DFT results

1. RuCl(CO)₂(a) → Ru(CO)₂(a) + Cl(a) on the Ru(0001) facet: optB88-vdW//rev-vdW-DF2 (remark: the same calculation in rev-vdW-DF2 missed its lab check) activation barrier from the adsorbed reactant 0.09 eV
2. Ru(0001)/a-HfO₂/Ru(0001), O atom (bonded to 2 Hf at 2.00 to 2.03 Å and 1 Ru at 2.32 Å; 2.4 Å into the amorphous HfO2 from the electrode's outer plane) in a stack: LAK ΔSCF on r²SCAN geometries (remark: atoms' shifts narrowly missed their lab check; one small model of the interface; the stack has a lower, rebuilt form; the oxide's binding energies are probably too high) core-level O 1s binding energy (from the Fermi level, calibrated to one measured line) 530.10 eV
3. Si at the (530)[001] Σ17 symmetric tilt GB in bcc Mo, one solute atom per 0.87 nm²: r²SCAN (remark: not checked against measurements) free-surface segregation energy from a substitutional site in bulk Mo (negative if bound) (solute left where the cleavage finds it) -1.54 eV
4. AlN (wurtzite), Ca content 8.33% and Hf content 8.33% of cation sites, (0001) film at +3% biaxial strain, one quasi-random Al40Ca4Hf4N48 cell: r²SCAN+rVV10 (remark: this method missed its lab check) optical permittivity perpendicular to c 4.67, optical permittivity along c 4.88
5. t-ZrO₂ (001) slab in vacuum (P42/nmc, 2 cation layers), indexed on a 3.6 × 3.6 × 5.2 Å cell, in-plane lattice relaxed, with areas as cut, bare: r²SCAN+rVV10 (remark: not checked against measurements) mean bond length of O bound to 2 cations (at the surface) 1.96 Å, mean Bader charge of O bound to 2 cations (at the surface) -1.23 e, mean bond length of O bound to 4 cations (at the surface) 2.23 Å, mean Bader charge of O bound to 4 cations (at the surface) -1.38 e
6. wurtzite AlN with hafnium substituted on 6.25% of cation sites and a compensating cation-vacancy concentration of 2.08% of cation sites, (0001) film at -3% biaxial strain, one quasi-random Al44Hf3N48 cell, single domain: GGA-PBEsol (remark: not checked against measurements) elastic constant C11 388 GPa, elastic constant C12 174 GPa, elastic constant C13 114 GPa, elastic constant C33 383 GPa, elastic constant C44 85 GPa
7. the third intermediate in the aqueous cleavage of the Si-O bond of SiF3-OSiH3 (a cluster model of SiO2) by water (helped by H3PO4), 3 further explicit waters, etchant at 1 mol/L, associative path; at this point: adduct: B3LYP-D4/C-PCM Si-O distance (bond to the leaving group) 1.894 Å
8. the gas-phase dissociation TiF3(NH2) → TiF3 + NH2: ωB97M-V//ωB97X-D3(BJ) (remark: not checked against measurements) bond dissociation energy at 0 K 3.42 eV
9. aqueous-phase B–O bond-breaking reaction between HF and [BF(OH)₂-OH]⁻, 3 further explicit waters, etchant at 1 mol/L, dissociative path: ωB97M-V/SMD//B3LYP-D4 (remark: this method missed its lab check) Gibbs energy of the reactant complex relative to the separated reactants (25 °C) 3.8 kJ/mol, Gibbs energy of the first transition state relative to the separated reactants (B-O breaks, 25 °C) 27.0 kJ/mol, Gibbs energy of the intermediate relative to the separated reactants (with the bond broken and nothing in its place, 25 °C) -7.4 kJ/mol, Gibbs energy of the second transition state relative to the separated reactants (B-F forms, 25 °C) 24.4 kJ/mol, Gibbs energy of the product complex relative to the separated reactants (25 °C) -20.0 kJ/mol
10. low quartz (silica), substitutional N impurity at the O site paired with a substitutional B impurity at the Si site (N_O–B_Si), charge +1, spin 1/2, about C1 symmetry, nucleus: Si with 3 O at 1.59 to 1.60 Å and 1 N at 1.89 Å, 1.89 Å from the atom with the most spin: r²SCAN on HSE06 geometries (remark: the isotropic part lacks core polarization) isotropic ²⁹Si hyperfine coupling a 28.4 MHz, axial ²⁹Si hyperfine coupling b (A∥ = a + 2b) 0.79 MHz
11. gaseous WO2(OH)⁺, cation of: hydroxodioxotungsten: ωB97M-V//ωB97X-D3(BJ) ground-state spin multiplicity 1
12. the reaction SiH2CH3* → SiHCH3* + H* on Cu(111): optB88-vdW//rev-vdW-DF2 (remark: the same calculation in rev-vdW-DF2 missed its lab check) activation barrier from the adsorbed reactant 0.37 eV
13. ZnEt2 adsorbed on amorphous Al2O3 with 7.2 F per nm², coverage 0.45 per nm², reacted: split into ZnC2H5 (on O) and C2H5 (on Al), 1 Zn-C bond opened: RPBE-D3//r²SCAN+rVV10 (remark: not checked against measurements; one small patch, and a learned potential made the glass; the surface is metastable, as it has a lower form; other products may be lower) reactive adsorption energy from the gas (negative if exothermic) -1.54 eV
14. lone Sn adatom on free-standing phosphorene-like (puckered) monolayer SnS: HSE06 (remark: not checked against measurements) binding energy of the free neutral atom to the sheet (positive if bound) 1.62 eV
15. clean TiN(100) versus amorphous SiO₂ with a surface OH density of 4.1 per nm², initial uptake of HfCl4 after the inhibitor butanal (100 Pa; a layer with a one-molecule gap in each cell wherever it stays), precursor at 10 Pa: transition-state theory on r²SCAN+rVV10 (no better than guessing on published processes) (remark: this method missed its lab check on sticking probabilities; first steps on ideal surfaces, not a film's selectivity; one patch of a glass that a learned potential made; the slab has a lower form; this approach missed its lab check on selectivity; uptake on TiN(100) is rough) log10 of the uptake rate on TiN(100) over that on SiO2 (150 °C) 0.0, log10 of the uptake rate on TiN(100) over that on SiO2 (250 °C) -0.2
16. aqueous equilibrium H2P2O7²⁻ ⇌ HP2O7³⁻ + H⁺, ligand, in any protonation state: pyrophosphate: r²SCAN-D4/SMD//B3LYP-D4 with no outer waters and a literature proton hydration energy (remark: the same calculation in ωB97M-V/SMD missed its lab check; the method's mean absolute error on like measurements is 3.4 log units) pKa at 25 °C 11.7